Q: What does PBEsol give for ZnIrBr$_{6}$ (zinc iridium bromide) in P-3, #147?
A: The enthalpy of formation is -0.54 eV atom⁻¹.

Task: estimate the LDA result for Ca$_{4}$CuO$_{5}$ (calcium copper oxide) in I4/m, #87 (remark: doubtful: it includes the strain energy of another functional's geometry).
Answer: enthalpy of formation -2.86 eV atom⁻¹

Q: What does SOGGA give for HfMnIr$_{2}$Co$_{2}$Al$_{2}$ in P-4m2, #115 (remark: doubtful: it includes the strain energy of another functional's geometry)?
A: The enthalpy of formation is -0.62 eV atom⁻¹.

Task: estimate the PET-OMAD-S (machine-learned potential) result for YAg$_{2}$Pb$_{2}$ intermetallic in I4/mmm, #139.
Answer: enthalpy of formation -0.08 eV atom⁻¹

Q: What does PBEsol give for Nb2V2Cr6CoNi in P2/m?
A: The enthalpy of formation is -0.02 eV atom⁻¹.

Task: estimate the SCAN result for NaLaPb$_{2}$O$_{6}$ (sodium lanthanum lead oxide) in P4/mmm, #123 (remark: doubtful: it includes the strain energy of another functional's geometry).
Answer: enthalpy of formation -1.74 eV atom⁻¹

Q: What does PBEsol give for Ni$_{2}$In intermetallic in C2/m, #12?
A: The enthalpy of formation is -0.02 eV atom⁻¹.

Q: What does LDA give for CH$_{3}$N$_{3}$O$_{2}$S in P-1, #2 (remark: doubtful: it includes the strain energy of another functional's geometry)?
A: The enthalpy of formation is -0.39 eV atom⁻¹.

Q: What does r²SCAN+rVV10 give for Pd7Ge2Si2 in P3m1 (remark: doubtful: it includes the strain energy of another functional's geometry)?
A: The enthalpy of formation is -0.41 eV atom⁻¹.

Task: estimate the r²SCAN result for InSnBi intermetallic in Cm, #8 (remark: doubtful: it includes the strain energy of another functional's geometry).
Answer: enthalpy of formation 0.10 eV atom⁻¹

Q: What does HSE06 give for UNi$_{2}$Si$_{2}$ (uranium nickel silicide) in P4/nmm, #129 (remark: doubtful: it includes the strain energy of another functional's geometry)?
A: The enthalpy of formation is -0.83 eV atom⁻¹.

Task: estimate the SevenNet-l3i5 (machine-learned potential) result for NaLaRu2O6 in P4/mmm.
Answer: enthalpy of formation -1.65 eV atom⁻¹

Task: estimate the LAK result for K$_{2}$SnBr$_{6}$ (potassium hexabromostannate) in I4/m, #87.
Answer: enthalpy of formation -1.51 eV atom⁻¹
In the lab, K2SnBr6 (phase not stated) shows a formation enthalpy of -1218 kJ/mol, or -1.4026 eV/atom (298 K).

Q: What does PET-MAD-S 1.6+D3(BJ) (machine-learned potential) give for C$_{26}$H$_{12}$F$_{6}$P$_{2}$S$_{4}$ in P-1, #2?
A: The enthalpy of formation is -0.24 eV atom⁻¹.

Q: What does r²SCAN give for RaCrS$_{2}$ (radium chromium sulfide) in P4/nmm, #129?
A: The enthalpy of formation is -1.62 eV atom⁻¹.

Q: What does PET-OMat-S (machine-learned potential) give for Ir2Rh3Ag in P3m1?
A: The enthalpy of formation is 0.12 eV atom⁻¹.

Task: estimate the PET-OMat-S (machine-learned potential) result for TaCuGa2 in P4/mmm.
Answer: enthalpy of formation -0.16 eV atom⁻¹

Task: estimate the PET-OMat-S (machine-learned potential) result for Hf4RuAg3 in P4/mmm.
Answer: enthalpy of formation -0.15 eV atom⁻¹

Q: What does mBEEF give for Sc$_{4}$NiPt$_{2}$Pd intermetallic in R-3m, #166?
A: The enthalpy of formation is -1.08 eV atom⁻¹.

Q: What does r²SCAN give for YCuPbS3 in P21/m?
A: The enthalpy of formation is -1.33 eV atom⁻¹.

Q: What does PET-OMAD-S+D3(BJ) (machine-learned potential) give for Ba$_{4}$AsTe$_{2}$Br in I4/mmm, #139?
A: The enthalpy of formation is -1.70 eV atom⁻¹.

Q: What does PBEsol give for Sc$_{5}$Co$_{4}$Pb intermetallic in P4/mmm, #123?
A: The enthalpy of formation is -0.37 eV atom⁻¹.

Q: What does PBEsol give for Pb3GeO in Pm-3m?
A: The enthalpy of formation is -0.20 eV atom⁻¹.

Q: What does LAK give for Mo$_{2}$WSi$_{3}$C$_{6}$ in P3m1, #156?
A: The enthalpy of formation is 0.15 eV atom⁻¹.

Q: What does PBEsol give for HfPdCo in I4mm?
A: The enthalpy of formation is -0.37 eV atom⁻¹.

Q: What does OFR2 give for SrLaRu$_{2}$Ge$_{2}$ (strontium lanthanum ruthenium germanide) in P4mm, #99?
A: The enthalpy of formation is -0.59 eV atom⁻¹.

Q: What does LDA give for KSbF$_{6}$ (potassium hexafluoroantimonate) in Fm-3m, #225?
A: The enthalpy of formation is -2.51 eV atom⁻¹.

Q: What does r²SCAN+rVV10 give for MoRu$_{2}$Co intermetallic in Pmm2, #25?
A: The enthalpy of formation is 0.08 eV atom⁻¹.

Task: estimate the r²SCAN result for NbTe$_{4}$ (niobium tetratelluride) in P4/mcc, #124.
Answer: enthalpy of formation -0.36 eV atom⁻¹

Task: estimate the HSE06 result for Cu3Sb in Pm-3m.
Answer: enthalpy of formation -0.01 eV atom⁻¹
In experiments on Cu3Sb (phase not stated), the formation enthalpy is -2.5 kcal/mol, or -0.0271 eV/atom (298 K).

Task: estimate the HSE06 result for VRe intermetallic in P2$_{1}$/m, #11 (remark: doubtful: it includes the strain energy of another functional's geometry).
Answer: enthalpy of formation -0.42 eV atom⁻¹

Task: estimate the SevenNet-0 (machine-learned potential) result for HfGeO$_{4}$ (hafnium germanate) in Cmmm, #65.
Answer: enthalpy of formation -2.56 eV atom⁻¹